Simulation summary

When a surface O atom (bonded to Hf, and to Hf of the adsorbate; accepting an H bond from O; 0.1 Å above the adsorbate-free surface's top heavy atom) beside the adsorbed product of the step O-H* + Hf(MeCp)2Me(OMe) → O-Hf(MeCp)2(OMe)* + CH4 on ($\bar{1}$11)-oriented monoclinic HfO$_{2}$ after surface hydroxylation (2.3 × 10¹⁴ terminal and 2.3 × 10¹⁴ bridging OH groups/cm²) (surface coverage 0.76 nm⁻²) is calculated with HSE06 ΔSCF on r2SCAN+rVV10 geometries (remark: its lab check passed, but had no case like this; the product may have lower forms), the O 1s core-level binding energy (CLBE, from the surface's pre-adsorption vacuum level, aligned to one measured peak) is 534.70 eV and the O 1s core-level shift with respect to the substrate line is -0.50 eV.
When a surface O atom (bonded to Si, and to Mo of the adsorbate; 0.2 Å below the adsorbate-free surface's top heavy atom) beside reacted MoOCl4 (inserted into a surface Si-O bond) on dehydrated amorphous SiO$_{2}$ with strained, exposed Si sites and 1.4 free OH/nm² (surface coverage 0.69 nm⁻²) is calculated with PBEsol ΔSCF on r2SCAN+rVV10 geometries (remark: its lab check passed, but had no case like this; one small patch, and a learned potential made the glass; the surface is metastable, as it has a lower form; other products may be lower), the O 1s core-level binding energy (CLBE, from the surface's pre-adsorption vacuum level, aligned to one measured peak) is 537.51 eV and the O 1s core-level shift with respect to the substrate line is -0.66 eV.
We ran r2SCAN ΔSCF on r2SCAN+rVV10 geometries on a surface O atom (bonded to 2 Al; 4.9 Å below the adsorbate-free surface's top heavy atom) beside reacted MoF6 (split into F5MoO (with O from the slab, with no bond to the surface) and F (on Al)) on amorphous Al2O3 with 7.2 OH per nm² (coverage 0.90 per nm²) (remark: its lab check passed, but had no case like this; one small patch, and a learned potential made the glass; the surface is metastable, as it has a lower form; includes a rearrangement of the slab; other products may be lower) and found that its O 1s core-level binding energy (CLBE, from the surface's pre-adsorption vacuum level, aligned to one measured peak) is 534.51 eV, its O 1s core-level shift with respect to the substrate line is -1.52 eV, its O 1s XPS shift due to initial-state effects, measured from the substrate's own peak is -1.47 eV and its final-state (screening) contribution to the O 1s binding energy shift from the substrate line is -0.05 eV.